{"compound": "N at the Σ19 (116) symmetric tilt grain boundary about [1-10] in bcc W", "system": "one solute atom per 0.62 nm²", "method": "RPBE", "remark": "only its sign in r2SCAN was checked against measurements", "Rice-Wang change in the work of separation per solute atom (negative if embrittling) (solute at its most stable site on either fracture surface) [eV]": -1.09}
{"compound": "Mo substituting for W at the (103)[010] symmetric tilt grain boundary in C11b WSi2", "system": "one solute atom per 1.00 nm²", "method": "DFT (PBEsol)", "remark": "not checked against measurements", "Rice-Wang change in the work of separation per solute atom (negative if embrittling) (solute at its most stable site on either fracture surface) [eV]": -0.17}
{"compound": "interstitial Al at the Σ5 (310)[001] symmetric tilt grain boundary in rock-salt TiN", "system": "one solute atom per 0.57 nm²", "method": "DFT (PBEsol)", "remark": "not checked against measurements", "Rice-Wang change in the work of separation per solute atom (negative if embrittling) (solute at its most stable site on either fracture surface) [eV]": -1.75}
{"compound": "Σ3 [1-10](111) symmetric tilt grain boundary in RuAl of CsCl type, doped with N on an interstitial site", "system": "one solute atom per 0.62 nm²", "method": "RPBE", "remark": "not checked against measurements; the fracture surfaces are metastable", "Rice-Wang change in the work of separation per solute atom (negative if embrittling) (solute left where the cleavage finds it) [eV]": -1.92}
{"compound": "Ti→Co substitution at the coincident-site-lattice interface of C54 TiSi2(001) and cubic 3C-SiC(111) (Si-terminated)", "system": "one solute atom per 0.59 nm², matched at 3:7 surface cells, rotated by 10.7°, SiC strained by 1.6% and 1%, with a the shortest axis and c the longest", "method": "DFT (PBEsol)", "remark": "the same calculation in r2SCAN missed its lab check; an idealized interface, with no sites tried inside the SiC", "Rice-Wang change in the work of separation per solute atom (negative if embrittling) (solute on the TiSi2 fracture surface) [eV]": -0.10}
{"compound": "interfacial Br at coincident Cu(111)/Ru(0001)", "system": "one solute atom per 0.72 nm², matched at 13:12 surface cells, rotated by 16.1°, Ru strained by -2.7% and -2.7%", "method": "DFT (PBEsol)", "remark": "the same calculation in r2SCAN missed its lab check; an idealized interface, with no sites tried inside the Ru; the conductor would break within itself first", "Rice-Wang change in the work of separation per solute atom (negative if embrittling) (solute on the Ru fracture surface) [eV]": -3.82}
{"compound": "Al at the Ru(0001)/Ti(0001) coincidence interface", "system": "one solute atom per 1.01 nm², matched at 16:13 surface cells, rotated by 13.9°, Ti strained by 2.2% and 2.2%", "method": "DFT (PBEsol)", "remark": "the same calculation in r2SCAN missed its lab check; an idealized interface, with no sites tried inside the Ti; the conductor would break within itself first", "Rice-Wang change in the work of separation per solute atom (negative if embrittling) (solute on the Ti fracture surface) [eV]": 0.95}
{"compound": "titanium on Mo sites in the tetragonal MoSi2(110) / Ta-terminated WC-type TaN(0001) coincidence interface", "system": "one solute atom per 0.71 nm², matched at 4:9 surface cells, rotated by 0.1°, TaN strained by 2.8% and 2.5%", "method": "RPBE", "remark": "the same calculation in r2SCAN missed its lab check; an idealized interface, with no sites tried inside the TaN; the conductor would break within itself first", "Rice-Wang change in the work of separation per solute atom (negative if embrittling) (solute on the MoSi2 fracture surface) [eV]": -0.40}
{"compound": "W substituting for Ti at the coincidence interface of C54 TiSi2(001) with Ta-terminated WC-type TaN(0001)", "system": "one solute atom per 1.38 nm², matched at 7:19 surface cells, rotated by 4.2°, TaN strained by -1.2% and -1.8%, with a the shortest axis and c the longest", "method": "DFT (r2SCAN)", "remark": "this method missed its lab check; an idealized interface, with no sites tried inside the TaN; the host has moments that may be an artifact; the conductor would break within itself first", "Rice-Wang change in the work of separation per solute atom (negative if embrittling) (solute on the TiSi2 fracture surface) [eV]": 0.22, "change in the work of separation per area (solute on the TiSi2 fracture surface) [J/m²]": 0.03}
{"compound": "indium at the coincidence-lattice interface between Mo(110) and bcc Ta(110)", "system": "one solute atom per 0.63 nm², matched at 9:8 surface cells, rotated by 19.5°, Ta strained by 1.1% and 1.1%", "method": "RPBE", "remark": "the same calculation in r2SCAN missed its lab check; an idealized interface, with no sites tried inside the Ta; an atom of the conductor has entered the other material", "Rice-Wang change in the work of separation per solute atom (negative if embrittling) (solute on the Ta fracture surface) [eV]": -1.62}
{"compound": "Zn at the Σ13 (431)[-111] STGB in fcc Cu", "system": "one solute atom per 0.98 nm²", "method": "RPBE", "remark": "only its sign in r2SCAN was checked against measurements", "Rice-Wang change in the work of separation per solute atom (negative if embrittling) (solute at its most stable site on either fracture surface) [eV]": -0.13}
{"compound": "Ti at the coincidence interface of Ir(111) with bcc Ta(110)", "system": "one solute atom per 0.77 nm², matched at 6:5 surface cells, rotated by 19.5°, Ta strained by 0.8% and -1.3%", "method": "DFT (r2SCAN)", "remark": "this method missed its lab check; an idealized interface, with no sites tried inside the Ta; the conductor would break within itself first", "Rice-Wang change in the work of separation per solute atom (negative if embrittling) (solute on the Ta fracture surface) [eV]": 3.17, "change in the work of separation per area (solute on the Ta fracture surface) [J/m²]": 0.66}
{"compound": "Co substituting for Ti at the coherent interface of C54 TiSi2(001) with O-terminated α-quartz SiO2(0001)", "system": "one solute atom per 0.59 nm², matched at 1:1 surface cells, rotated by 0.1°, SiO2 strained by -2.9% and -3.4%, with a the shortest axis and c the longest", "method": "RPBE", "remark": "the same calculation in r2SCAN missed its lab check; an idealized interface, with no sites tried inside the SiO2; the conductor would break within itself first; the fracture surfaces are metastable; the bare oxygen-rich face may have a lower form", "Rice-Wang change in the work of separation per solute atom (negative if embrittling) (solute on the TiSi2 fracture surface) [eV]": -0.94}
{"compound": "Ge impurity at the coincidence-matched Ru(0001)/Ta(110) (bcc) heterointerface", "system": "one solute atom per 0.76 nm², matched at 6:5 surface cells, rotated by 19.5°, Ta strained by 0.2% and -1.8%", "method": "DFT (r2SCAN)", "remark": "this method missed its lab check; an idealized interface, with no sites tried inside the Ta; the conductor would break within itself first", "Rice-Wang change in the work of separation per solute atom (negative if embrittling) (solute on the Ta fracture surface) [eV]": -0.60, "change in the work of separation per area (solute on the Ta fracture surface) [J/m²]": -0.13}
{"compound": "interfacial C at coincident Cu(111)/Mo(110)", "system": "one solute atom per 1.11 nm², matched at 10:8 surface cells, rotated by 5.3°, Mo strained by 0.3% and -1.7%", "method": "DFT (PBEsol)", "remark": "the same calculation in r2SCAN missed its lab check; an idealized interface, with no sites tried inside the Mo; the conductor would break within itself first", "Rice-Wang change in the work of separation per solute atom (negative if embrittling) (solute on the Mo fracture surface) [eV]": -0.77}
{"compound": "O at the Ir/TaN coincidence phase boundary, (111) plane of Ir against the N-terminated (0001) plane of WC-type TaN", "system": "one solute atom per 1.02 nm², matched at 16:13 surface cells, rotated by 13.9°, TaN strained by 2.7% and 2.7%", "method": "RPBE", "remark": "the same calculation in r2SCAN missed its lab check; an idealized interface, with no sites tried inside the TaN; on the faces it's nearly two separate defects; the fracture surfaces are metastable", "Rice-Wang change in the work of separation per solute atom (negative if embrittling) (solute on the Ir fracture surface) [eV]": -1.75}